Crystal  Space group  Case  Method  Remark  Result
BiSbSeTe2  -  Si substituting for Sb in a sheet, 1 in 4  LAK  doubtful  net spin magnetisation per cell 1 μB
MgZnO2  P3m1  point defect Fe_Zn, sublattice concentration 1/9  AM05  doubtful: the moment doesn't fit the electron count, so bands are partly filled on this k-mesh  net spin magnetisation per cell 4.178 μB; highest spin moment of any atom 3.583 μB
InGa3Al2N6  P-4m2  point defect Pb_In, sublattice concentration 1/4  PBE+D3  doubtful  net spin magnetisation per cell 0.099 μB; highest spin moment of any atom 0.027 μB
CaF2 (calcium difluoride)  I4/mmm  neutral point defect V_F, +1.5% biaxial strain in the (001) plane, 24-atom supercell  PBE  -  net spin magnetisation per cell 1 μB; highest spin moment of any atom 0.200 μB
Ge3Si3N8  Imm2  neutral point defect V_N (site 3 of 4), cell size N_atoms = 28  PBE  doubtful  net spin magnetisation per cell 0.083 μB; highest spin moment of any atom 0.013 μB
cubic BaZrO3  Pm-3m  neutral Ba vacancy, 35-atom cell  PBEsol  -  net spin magnetisation per cell 2 μB; highest spin moment of any atom 0.120 μB
GeSnSi4N8  P1  point defect B_Si (site 4 of 4), sublattice concentration 1/8  RPBE  -  net spin magnetisation per cell 0.998 μB; highest spin moment of any atom 0.136 μB
TiSiO4 (titanium orthosilicate)  Cmmm  point defect Ag_Si, sublattice concentration 1/4  TPSS  doubtful  net spin magnetisation per cell 0.500 μB; highest spin moment of any atom 0.173 μB
SbVC2  R3m  neutral vanadium-on-antimony antisite, cell size N_atoms = 28  LDA  doubtful: the moment doesn't fit the electron count, so bands are partly filled on this k-mesh  net spin magnetisation per cell 1.126 μB; highest spin moment of any atom 0.352 μB
In3GaTe2Se2  P3m1  point defect Sb_Se (next to 3 Ga), sublattice concentration 1/8  PBE+D3(BJ)  doubtful: the moment doesn't fit the electron count, so bands are partly filled on this k-mesh  net spin magnetisation per cell 0.554 μB; highest spin moment of any atom 0.049 μB
NaTlO2  R-3m  neutral point defect V_Na, cell size N_atoms = 28  r²SCAN  -  net spin magnetisation per cell 1 μB; highest spin moment of any atom 0.090 μB
InGaAlP3  Imm2  point defect Ge_P (next to 2 Al and 2 In), sublattice concentration 1/15  PBEsol  doubtful  net spin magnetisation per cell 0.426 μB; highest spin moment of any atom 0.047 μB
MgScGaO4  R3m  neutral point defect Mg_Ga, cell size N_atoms = 28  RPBE  -  net spin magnetisation per cell 1 μB; highest spin moment of any atom 0.164 μB
Li3MnO2F2  Cmmm  point defect Pt_Mn, sublattice concentration 1/4  PBEsol  -  net spin magnetisation per cell 3.001 μB; highest spin moment of any atom 3.479 μB
yavapaiite-type BaSnP2O8  -  point defect Si_P, with 25% silicon  r²SCAN  -  net spin magnetisation per cell 1 μB; highest spin moment of any atom 0.543 μB
Na2SeO4  Fddd  neutral Se vacancy, 28-atom cell  PBE  -  net spin magnetisation per cell 6 μB; highest spin moment of any atom 1.225 μB
InAlN2  R3m  point defect Zn_In, sublattice concentration 1/7  PBEsol  doubtful: the moment doesn't fit the electron count, so bands are partly filled on this k-mesh  net spin magnetisation per cell 0.543 μB; highest spin moment of any atom 0.072 μB
GeSi3O8  Cmmm  point defect N_O (site 3 of 3), with 6.25% nitrogen  PBEsol  -  net spin magnetisation per cell 0.999 μB; highest spin moment of any atom 0.549 μB
In2MnFeO6  P-6m2  point defect Hg_In, sublattice concentration 1/6  HSE06  not the ground state  net spin magnetisation per cell 26 μB; highest spin moment of any atom 3.894 μB
Li4Co3OF8  Cm  neutral point defect V_F (site 6 of 8), cell size N_atoms = 48  PBEsol  -  net spin magnetisation per cell 26 μB; highest spin moment of any atom 2.539 μB
GeSiO4  I-4  point defect Al_Si, sublattice concentration 1/5  PBE  -  net spin magnetisation per cell 1 μB; highest spin moment of any atom 0.128 μB
Ga5Al3N8  P3m1  point defect Mn_Al (site 1 of 3), with 16.7% manganese  PBEsol  doubtful: the moment doesn't fit the electron count, so bands are partly filled on this k-mesh  net spin magnetisation per cell 3.563 μB; highest spin moment of any atom 3.214 μB
GaAl4As5  Imm2  neutral point defect V_As (next to 4 Al), cell size N_atoms = 30  PW91  doubtful: the moment doesn't fit the electron count, so bands are partly filled on this k-mesh  net spin magnetisation per cell 0.884 μB; highest spin moment of any atom 0.047 μB
HfGeO4  Cmmm  N substituting for O (next to 1 Ge and 2 Hf), 6.25% N  PBE  -  net spin magnetisation per cell 1 μB; highest spin moment of any atom 0.527 μB